Crystal; Space group; System; Functional; Remark; Result
cubic Co6BSn2; Fm-3m; -; r²SCAN+SOC; doubtful: the run may have ended in a false, metastable or unconverged electronic or spin state; magnetic moment 0.7 μ_B/atom
cubic Ba2P; Fd-3m; (001) surface, 13.1 Å thin film; r2SCAN; -; specific surface energy 0.3 J m-2
tetragonal La2AuAl7; P4mm; Pb-for-Al substitution (site 2 of 5), substituted fraction x = 1/28; PBEsol; -; substitutional energy 0.9 eV
orthorhombic AgCoCl3; Cmc21; -; HSE06+D3; not the ground state; "a-axis lattice constant 3.800 Å; lattice constant b 20.62 Å; c 6.370 Å; density 3.634 g/cm3; mean nearest-neighbour distance 2.343 Å; average interlayer spacing 10.31 Å"
tetragonal Sr2Rh4Sn3Bi; P-4m2; neutral missing Rh atom (site 1 of 3), 30-atom supercell; HSEsol; -; density of electronic states g(E) within roughly 0.4 eV on either side of the Fermi level 0.415 states/eV per atom
orthorhombic TaVCo; Ima2; -; MACE-MPA-0 (machine-learned potential); -; bulk modulus B_0 178 GPa
orthorhombic LaTe2S; Cmcm; -; MS0; doubtful: it includes the strain energy of another functional's geometry; E_f -1.4 eV atom⁻¹
NiCu2; P-3m1; (10-10) surface, 10.8 Å film; PBEsol+DMFT; -; "largest lasting magnetic moment of any d shell in the paramagnetic regime 0.347 μB; largest instantaneous d-shell magnetic moment 1.003 μB; quasiparticle mass renormalization 1.961"
tetragonal ScPt2Zn; I4/mmm; neutral Sc-on-Pt antisite defect, 32-atom simulation cell, with respect to the elemental phases; optB88-vdW; doubtful: it includes the strain energy of another functional's geometry; formation energy E_f 1.6 eV
CaAlSiO4F; C2/c; Sb substituting for Si, 1 in 4; PBEsol; -; "total spin moment m_s of the cell 1 μB; largest atomic spin magnetic moment 0.206 μB"
Ba4Sr4Si3Ge; P-43m; -; PBEsol; -; E_f -0.3 eV atom⁻¹
hexagonal TaNi3; P63/mmc; (10-10) surface, 8.8 Å thin film; MACE-MPA-0 (machine-learned potential); doubtful: the cell's symmetry or starting geometry may have kept it from a lower structure; specific surface energy 2.5 J m-2